According to PBEsol, RbBiTe₂ (space group R3̄m) has an orientationally averaged effective hole mass (harmonic average) of 0.803 m₀, a Voigt–Reuss–Hill shear modulus of 15.03 GPa, a Hill Young's modulus E_H of 38.12 GPa, an elastic stiffness coefficient c11 of 49.66 GPa and an elastic stiffness coefficient c12 of 13.71 GPa.

At the PBEsol level, CsRbSnBrCl₃I₂ (space group C2) shows an orientationally averaged effective hole mass (harmonic average) of 1.087 m₀, a Voigt–Reuss–Hill shear modulus of 4.13 GPa, a Hill Young's modulus E_H of 10.93 GPa, a highest Gamma-point phonon wavenumber of the calculated cell of 271.7 cm-1, a ν_VRH of 0.322 and a polycrystalline P-wave velocity of 1.970 km/s.

At the LDA level, CdZn₃Se₃Te (space group R3m) shows an orientationally averaged effective hole mass (harmonic average) of 0.197 m₀, a Voigt–Reuss–Hill shear modulus of 24.88 GPa, a Hill Young's modulus E_H of 65.88 GPa, an elastic stiffness coefficient c11 of 102.8 GPa and an elastic stiffness coefficient c12 of 46.11 GPa.

According to PBEsol, Hg₃Cd₅S₈ (space group R3m) (remark: doubtful: the gap is so narrow that the bands may be inverted) has an orientationally averaged effective hole mass (harmonic average) of 0.119 m₀.